crystal & case & theory & Fe–ligand Wiberg bond order (O donor) & WBI(Fe–OH) & smallest Wiberg bond order among the Fe–OH2 bonds & Fe–H₂O Wiberg bond order (highest value) \\
\hline
neutral complex [Fe(H$_{3}$SiO$_{4}$)(OH)(H$_{2}$O)$_{4}$] in water & octahedral, quintet, ligand bound by 1 O, protonated at O ×3; ligand, in any protonation state: silicate & ωB97M-V/SMD//B3LYP-D4 with no outer waters & 0.19 & 0.31 & 0.11 & 0.14 \\